Calculated properties

compound & space group & case & theory & remark & result \\
\hline
indium monobismuthide & P4/nmm & - & PBEsol+D3(BJ) & - & DOS near EF (about ±0.4 eV) 0.353 states/eV per atom \\
hexagonal pentaniobium trisilicide & - & antimony replacing niobium (8-fold site), on 1 of 20 sublattice sites & PBEsol & - & DOS near EF (about ±0.4 eV) 0.707 states/eV per atom \\
In3PdMg12 & P4/mmm & - & LDA & - & DOS near EF (about ±0.4 eV) 0.394 states/eV per atom \\
PtMoHf2 & Fm-3m & silver replacing platinum, on 1 of 8 sublattice sites & PBEsol & - & DOS near EF (about ±0.4 eV) 0.457 states/eV per atom \\
YPd3AuB & P6/mmm & Lu substituting for Y (18-fold site), 1 in 6 & r2SCAN+SOC & - & DOS near EF (about ±0.4 eV) 0.365 states/eV per atom \\
Zr3SSe3Te2 & P3m1 & antimony replacing tellurium (site 1 of 2), on 1 of 8 sublattice sites & r2SCAN+D3(BJ) & - & DOS near EF (about ±0.4 eV) 0.213 states/eV per atom \\
Sn2Zn & I4/mcm & magnesium replacing zinc, on 1 of 8 sublattice sites & PBEsol & - & DOS near EF (about ±0.4 eV) 0.434 states/eV per atom \\
Ir6FeMo & P4/mmm & niobium replacing molybdenum, on 1 of 4 sublattice sites & r2SCAN & not the ground state & DOS near EF (about ±0.4 eV) 0.669 states/eV per atom; spin polarization near EF 16.75 %; net spin magnetic moment per cell 15.81 μB; largest on-site spin moment 3.386 μB \\
Al4Ba7Ge9 & Fmm2 & cadmium replacing aluminum (4-fold site), on 1 of 8 sublattice sites & r2SCAN & - & DOS near EF (about ±0.4 eV) 0.297 states/eV per atom \\
Ag4SnBi & F-43m & neutral Sn vacancy, 24-atom cell & LDA & - & DOS near EF (about ±0.4 eV) 0.356 states/eV per atom \\
InGa7N7As & Pm & neutral N vacancy (site 6 of 7), 32-atom cell & HSE06 & - & DOS near EF (about ±0.4 eV) 0.080 states/eV per atom \\
Fe2Co3Pt5 & P4/mmm & - & r2SCAN & - & DOS near EF (about ±0.4 eV) 0.705 states/eV per atom; spin polarization near EF -57.51 %; largest on-site spin moment 3.187 μB \\